First-principles data

SrCuSF (space group P4/nmm, tetragonal) by PET-OMAD-S (machine-learned potential) -> elastic constant C44 41.83 GPa, Poisson's ratio (Hill average) 0.283, longitudinal speed of sound in a polycrystal 4.818 km/s, transverse speed of sound in a polycrystal 2.650 km/s, elastic Debye temperature 347.3 K
Cd3Sn3S2Se4 (space group P-3m1) by PET-OMAD-S (machine-learned potential) -> elastic constant C44 27.93 GPa, Poisson's ratio (Hill average) 0.353, longitudinal speed of sound in a polycrystal 3.665 km/s, transverse speed of sound in a polycrystal 1.748 km/s, elastic Debye temperature 205.1 K
V-Ga compound VGa₃ (space group I4/mmm, tetragonal) by SevenNet-0 (machine-learned potential) -> elastic constant C44 29.94 GPa, Poisson's ratio (Hill average) 0.421, longitudinal speed of sound in a polycrystal 4.407 km/s, transverse speed of sound in a polycrystal 1.631 km/s, elastic Debye temperature 223.9 K
Sr-Co-Al compound SrCoAl₆ (space group P4/mmm, tetragonal) by PET-OMat-S (machine-learned potential) -> elastic constant C44 50.52 GPa, Poisson's ratio (Hill average) 0.226, longitudinal speed of sound in a polycrystal 6.162 km/s, transverse speed of sound in a polycrystal 3.667 km/s, elastic Debye temperature 451.6 K
Al2B6N5P3 (space group P3m1) by PET-OMat-S (machine-learned potential) -> elastic constant C44 116.3 GPa, Poisson's ratio (Hill average) 0.229, longitudinal speed of sound in a polycrystal 10.99 km/s, transverse speed of sound in a polycrystal 6.521 km/s, elastic Debye temperature 1020 K
KRhO₂ (potassium rhodium oxide) (space group P6₃/mmc, hexagonal) by PET-OMAD-S (machine-learned potential) -> elastic constant C44 56.57 GPa, Poisson's ratio (Hill average) 0.257, longitudinal speed of sound in a polycrystal 6.196 km/s, transverse speed of sound in a polycrystal 3.545 km/s, elastic Debye temperature 507.4 K
SrPtWO₆ (strontium platinum tungsten oxide) (space group P312, trigonal) by PET-OMat-S (machine-learned potential) -> elastic constant C44 33.57 GPa, Poisson's ratio (Hill average) 0.324, longitudinal speed of sound in a polycrystal 4.508 km/s, transverse speed of sound in a polycrystal 2.301 km/s, elastic Debye temperature 313.2 K
BaSrSbF (space group P4/nmm, tetragonal) by PET-MAD-S 1.6 (machine-learned potential) -> elastic constant C44 9.24 GPa, Poisson's ratio (Hill average) 0.330, longitudinal speed of sound in a polycrystal 3.226 km/s, transverse speed of sound in a polycrystal 1.625 km/s, elastic Debye temperature 170.9 K